The (010) surface of monoclinic HfTi2N3 (hafnium titanium nitride) in #15 (film thickness 9.2 Å) was studied in DFT-PBE, where its electronic DOS in a window of about ±0.2 eV centered on the Fermi energy equals 0.405 states/eV per atom.
Within DFT-PBE, L11 AgPt in #166 is found to have an electronic DOS in a window of about ±0.2 eV centered on the Fermi energy of 0.397 states/eV per atom and an average Fermi velocity of 8.473 10⁵ m/s.
A thin film exposing the (010) face of InPb intermetallic (≈10-Å-thick layer, film plane {110} in the underlying cubic frame, outermost In exchanged for Mg) was studied in DFT-PBEsol (remark: doubtful), where its electronic DOS in a window of about ±0.2 eV centered on the Fermi energy equals 0.525 states/eV per atom.
trigonal TaMoN2 (tantalum molybdenum nitride) in #164 was studied in DFT-PBE, where its electronic DOS in a window of about ±0.2 eV centered on the Fermi energy equals 0.385 states/eV per atom and its average Fermi velocity equals 6.241 10⁵ m/s.